ordered LiTaSe₀.₅Te₁.₅ [P3m1], at 4 gigapascals
functional: hybrid DFT (HSE06)
change in volume: -5.590 %

Ba₂Ca₂As₂O [I4/mmm]
functional: MACE-MPA-0 (machine-learned potential)
bulk modulus: 39 GPa

Rh₇Sn₃ intermetallic [C2/m], uniaxial strain ε = -1.5% along [010]
functional: DFT (r2SCAN)
computed band gap: 0.00 eV

gold cadmium telluride (Au₂CdTe₂) [P2₁/m]
functional: OFR2
density of states within about 0.2 eV of the Fermi level: 0.404 states/eV per atom